With ωB97X-D3(BJ), we obtain for gaseous AsH2(CF3)⁺ (doublet, cation of: (trifluoromethyl)arsine) a zero point energy (ZPE) of 0.808 eV, a lowest vibrational frequency in the harmonic approximation of 68 cm⁻¹ and a highest vibrational frequency in the harmonic approximation of 2370 cm⁻¹. Calculations on gaseous IrCl2(OH)⁻ (doublet, anion of: dichloro(hydroxo)iridium) with ωB97X-D3(BJ) yield a zero point energy (ZPE) of 0.435 eV, a lowest vibrational frequency in the harmonic approximation of 71 cm⁻¹ and a highest vibrational frequency in the harmonic approximation of 3780 cm⁻¹. With ωB97X-D3(BJ), we obtain for gaseous HfCl(OH)3⁺ (doublet, cation of: chlorotrihydroxohafnium) a zero point energy (ZPE) of 1.079 eV, a lowest vibrational frequency in the harmonic approximation of 83 cm⁻¹ and a highest vibrational frequency in the harmonic approximation of 3944 cm⁻¹. With ωB97X-D3(BJ), we obtain for gaseous Si(NH2)(NMe2)⁺ (doublet, cation of: amido(dimethylamido)silicon) a zero point energy (ZPE) of 2.996 eV. Calculations on gaseous TaI2 (name: tantalum diiodide) with ωB97X-D3(BJ) (remark: a ground state's spin is unsure) yield a zero point energy (ZPE) of 0.028 eV. Calculations on gaseous CuH(acac)⁻ (singlet, anion of: (acetylacetonato)hydridocopper) with ωB97X-D3(BJ) yield a zero point energy (ZPE) of 3.185 eV. Calculations on gaseous RuF3⁻ (quintet, anion of: ruthenium trifluoride) with ωB97X-D3(BJ) yield a zero point energy (ZPE) of 0.102 eV. Calculations on gaseous GeH2Cl⁺ (singlet, cation of: chlorogermyl radical) with ωB97X-D3(BJ) yield a zero point energy (ZPE) of 0.445 eV. With ωB97X-D3(BJ), we obtain for gaseous ZnH(iPr)⁺ (doublet, cation of: hydrido(isopropyl)zinc) a zero point energy (ZPE) of 2.629 eV. Calculations on gaseous Rh(EtCp)⁻ (quartet, anion of: (ethylcyclopentadienyl)rhodium) with ωB97X-D3(BJ) yield a zero point energy (ZPE) of 3.781 eV. Calculations on gaseous SiBr(OMe)3⁺ (doublet, cation of: bromotrimethoxysilane) with ωB97X-D3(BJ) yield a zero point energy (ZPE) of 3.541 eV. Calculations on gaseous Si(SiMe3)Cl2 (name: dichloro(trimethylsilyl)silicon) with ωB97X-D3(BJ) yield a zero point energy (ZPE) of 3.157 eV.